Calculated properties

crystal, symmetry, system, method, result
GeHf2Sb, "R3m, no. 160", "substitutional Ga impurity at the Sb site (GaSb), 1 in 13", r²SCAN, lattice parameter along the a axis 3.917 Å; c-axis lattice parameter 19.85 Å; average distance from the dopant site to its 6 nearest neighbors 2.877 Å; ΔV/V (per-atom volumes) -0.371 %
NiRu3Y2, "R-3m, no. 166", -, MACE-MPA-0 (machine-learned potential), V/N 17 Å3/atom